{"formula": "MgAl2O4 (magnesium aluminium oxide)", "sg": "I41/amd", "case": "(001)-oriented surface", "xc": "DFT-r2SCAN", "surface energy γ [J m⁻²]": 1.61, "measured": "MgAl2O4 (spinel, Fd-3m): mean surface energy 1.8 J/m² (surface enthalpy, derived indirectly, oxide melt solution calorimetry)"}
{"formula": "CaLa2O6Zr", "sg": "P21/c", "case": "(010)-oriented surface", "xc": "DFT-r2SCAN", "surface energy γ [J m⁻²]": 1.09}